Calculated properties

According to HSE06, a Ge substitutional on Si (GeSi) in ScPdSi (No. 62) (1 in 8) has a D(E) averaged from about 0.4 eV below to about 0.4 eV above E_F of 0.342 states/eV per atom.
According to r²SCAN, a Ca substitutional on Sn (CaSn) in Ti3Sn (No. 221) (1 in 8) has a D(E) averaged from about 0.4 eV below to about 0.4 eV above E_F of 1.287 states/eV per atom.
According to HSE06, Y4CSeS2 (No. 10) has a D(E) averaged from about 0.4 eV below to about 0.4 eV above E_F of 0.235 states/eV per atom.
At the r²SCAN level, a neutral missing Ga atom (VGa) in Zr4GaC2 (No. 63) (42-atom cell) shows a D(E) averaged from about 0.4 eV below to about 0.4 eV above E_F of 0.531 states/eV per atom.